HSE06 run on monoclinic In3AlSb2As2 (space group C2), biaxial ε∥ = -1.6%, (100) plane finished: computed bandgap = 0.67 eV
PBEsol run on ilmenite-type manganese metastannate, under +0.75% shear between [11-20] and [0001] (remark: not the ground state) finished: largest local magnetic moment (spin contribution) = 4.435 μ_B, strain energy Es = 0.076 meV/atom, tangential stress = 0.280 GPa
r²SCAN run on tetragonal Lu2ScAlO6 (space group I4/m), pressurized to 16 GPa finished: electron band mass = 0.82 m_e
PBEsol run on orthorhombic Cr2OTeBr2 (space group Pmm2) finished: net spin moment = 1.09 μ_B/atom
r²SCAN run on CoNi3GeSi3 (space group Pm) finished: distance from germanium to the closest atom in its first coordination shell = 2.333 Å, longest center-to-vertex distance in the Ge coordination polyhedron = 2.653 Å
PET-OMAD-S+D3(BJ) (machine-learned potential) run on hexagonal CsBa2AsBr2 (space group P-6m2), biaxial ε∥ = +1.5%, (0001) plane finished: strain energy Es = 2.814 meV/atom, mean in-plane stress σ∥ (positive = tensile) = 0.773 GPa
WC run on hexagonal Mn6InSb (space group P-6m2), FM state finished: net spin moment = 1.41 μ_B/atom
PBEsol run on rhombohedral ordered Hg0.5Zn0.5S (space group R3m) finished: density = 6.170 g/cm³, avg. NN distance rNN = 2.376 Å, a = 3.956 Å, unit cell dimension c = 19.66 Å, S-site bond length averaged over the 4 nearest neighbours = 2.440 Å
rev-vdW-DF2 run on Mg2Br3F, sheet finished: directionally averaged hole effective mass (harmonic mean) = 0.631 m_e
GW (G₀W₀@PBE) run on SnSi5 (space group Imm2), at 0.5 GPa finished: computed bandgap = 0.79 eV
HSE06 run on cubic germanium telluride (GeTe) (space group F-43m) (remark: doubtful: it includes the strain energy of another functional's geometry) finished: energy relative to the rock-salt phase = 250.3 meV/atom
r²SCAN run on tetragonal Ba2ZrTiO6 (space group P4/mmm), -1.5% uniaxial deformation along [110] finished: a = 4.097 Å, unit cell dimension c = 8.198 Å, density = 6.151 g/cm³, avg. NN distance rNN = 2.177 Å, distance from zirconium to the closest atom in its first coordination shell = 2.049 Å, longest center-to-vertex distance in the Zr coordination polyhedron = 2.147 Å
PBE run on half-Heusler MnPdSb (space group F-43m) finished: density = 7.819 g/cm³, avg. NN distance rNN = 2.693 Å, a = 6.219 Å, Pd-site bond length averaged over the 8 nearest neighbours = 2.693 Å [measured: a = 6.246 Å (C1_b half-Heusler, 298 K)]
WC run on rhombohedral Zr3CN (space group R-3) (remark: doubtful: it includes the strain energy of another functional's geometry) finished: formation energy from the elements = -1.15 eV per atom
GFN1-xTB (tight binding) run on monoclinic NbWS4 (space group Cm) finished: electronic density of states near the Fermi level (within about 0.2 eV) = 0.711 states/eV per atom
PBE run on trigonal ordered Ta0.5Nb0.5N (space group P3m1) finished: a = 3.170 Å, unit cell dimension c = 6.062 Å, density = 9.503 g/cm³, avg. NN distance rNN = 1.983 Å
WC run on cubic Ba2TiSiO6 (space group Fm-3m) (remark: doubtful) finished: directionally averaged hole effective mass (harmonic mean) = 1.201 m_e
r²SCAN run on tetragonal GaBAs2 (space group P-4m2), at the lattice parameters of GaBP2 finished: arithmetic mean of the Voigt and Reuss shear moduli = 83.24 GPa, Young's modulus E in the Hill approximation = 214.9 GPa, single-crystal elastic constant C11 = 298.1 GPa, single-crystal elastic constant C12 = 76.42 GPa, single-crystal elastic constant C13 = 128.9 GPa
LDA run on monoclinic AgInPBr (space group P2/m), pressurized to 6 GPa finished: computed bandgap = 0.00 eV
HSE03 run on trigonal YGe2SbTe5 (space group P3m1), at the lattice parameters of ScGe2SbTe5 finished: computed smallest valence-to-conduction band gap at the same k-point = 0.675 eV
r²SCAN run on monoclinic CdZn3S3Se (space group Cm) finished: atomic volume = 21.7 A^3/atom
LDA run on cotunnite (PbCl2) (space group Pnma), +1.5% biaxial strain in the (010) plane (remark: doubtful) finished: directionally averaged hole effective mass (harmonic mean) = 2.063 m_e
PBE run on orthorhombic CoWP (space group Pnma) finished: net spin moment = 0.00 μ_B/atom
LDA run on zinc-blende indium phosphide (space group F-43m) finished: computed smallest valence-to-conduction band gap at the same k-point = 0.210 eV [measured: band gap = 1.34 eV (zincblende, 300 K)]